DFT results

compound & symmetry & system & theory & remark & result \\
\hline
gallium(III) nitride (GaN) & - & vacancy–Be complex (V_Ga–Be_Ga), in its lowest form at each charge & HSE06 & the pair may not be bound; not checked against measurements & shift of the defect formation energy on -1.5% hydrostatic volume change, q = -3, Fermi level pinned at the valence band maximum -48 meV; shift of the defect formation energy on +1.5% hydrostatic volume change, q = -3, Fermi level pinned at the valence band maximum 24 meV; E_form(ε_biax = -2%) − E_form(ε_biax = 0), (001) plane, q = -3, EF = EV -331 meV; E_form(ε_biax = +2%) − E_form(ε_biax = 0), (001) plane, q = -3, EF = EV -298 meV; change in defect formation energy at -1% strain under uniaxial stress along [100] for charge state -3, most favorable orientation, Fermi level at the VBM -171 meV; change in defect formation energy at +1% strain under uniaxial stress along [100] for charge state -3, most favorable orientation, Fermi level at the VBM -92 meV \\
monoclinic hafnium dioxide & P21/c & H–Ba complex (H_i–Ba_Hf), in its lowest form at each charge & HSE06 & not checked against measurements & shift of the defect formation energy on -1.5% hydrostatic volume change, q = -3, Fermi level pinned at the valence band maximum 450 meV; shift of the defect formation energy on +1.5% hydrostatic volume change, q = -3, Fermi level pinned at the valence band maximum -415 meV; E_form(ε_biax = +2%) − E_form(ε_biax = 0), (001) plane, q = -3, EF = EV -768 meV; change in defect formation energy at +1% strain under uniaxial stress along [100], charge state -3, Fermi level at the VBM -198 meV \\
zinc(II) oxide (ZnO) & - & N–Cu complex (N_O–Cu_Zn), in its lowest form at each charge & HSE06 & not checked against measurements & shift of the defect formation energy on -1.5% hydrostatic volume change, q = +2, Fermi level pinned at the valence band maximum 247 meV; shift of the defect formation energy on +1.5% hydrostatic volume change, q = +2, Fermi level pinned at the valence band maximum -255 meV; E_form(ε_biax = -2%) − E_form(ε_biax = 0), (001) plane, q = +2, EF = EV 557 meV; E_form(ε_biax = +2%) − E_form(ε_biax = 0), (001) plane, q = +2, EF = EV -632 meV; change in defect formation energy at -1% strain under uniaxial stress along [100] for charge state +2, most favorable orientation, Fermi level at the VBM 102 meV; change in defect formation energy at +1% strain under uniaxial stress along [100] for charge state +2, most favorable orientation, Fermi level at the VBM -63 meV \\
θ-aluminium oxide & C2/m & Hf–Hf complex (Hf_Al–Hf_Al), in its lowest form at each charge & HSE06 & not checked against measurements & hydrostatic strain-induced shift in formation energy for charge state q = 0 at ΔV/V = -1.5% 403 meV; hydrostatic strain-induced shift in formation energy for charge state q = 0 at ΔV/V = +1.5% -400 meV; E_form(ε_biax = -2%) − E_form(ε_biax = 0), (001) plane, q = 0 846 meV; E_form(ε_biax = +2%) − E_form(ε_biax = 0), (001) plane, q = 0 -882 meV; formation energy relative to the unstrained crystal at -1% strain under [100] uniaxial stress, defect charge 0 48 meV; formation energy relative to the unstrained crystal at +1% strain under [100] uniaxial stress, defect charge 0 -52 meV \\
zircon-type hafnium orthosilicate & - & H–Y complex (H_i–Y_Hf), in its lowest form at each charge & HSE06 & not checked against measurements & hydrostatic strain-induced shift in formation energy for charge state q = 0 at ΔV/V = -1.5% 210 meV; hydrostatic strain-induced shift in formation energy for charge state q = 0 at ΔV/V = +1.5% -208 meV; E_form(ε_biax = -2%) − E_form(ε_biax = 0), (001) plane, q = 0 390 meV; E_form(ε_biax = +2%) − E_form(ε_biax = 0), (001) plane, q = 0 -349 meV; change in defect formation energy at -1% strain under uniaxial stress along [100] for charge state 0, most favorable orientation 67 meV; change in defect formation energy at +1% strain under uniaxial stress along [100] for charge state 0, most favorable orientation -110 meV \\